## monoclinic Ca₃Mn₂Zn₂P₄ (C2/m, no. 12)
PBE results
volume: 19.9 A^3/atom

## orthorhombic MgPb₂Se₂Te (Imm2, no. 44), +1.5% equibiaxial strain in (010)
MACE-MPA-0 (machine-learned potential) results
volume: 29.8 A^3/atom

## orthorhombic TiSi₂O₆ (C222, no. 21), under 4 GPa pressure
rigid-ion Morse (force field) results
volume: 15.0 A^3/atom

## orthorhombic Sr₂ZnBi₂ (Ibam, no. 72)
PBE results
volume: 34.3 A^3/atom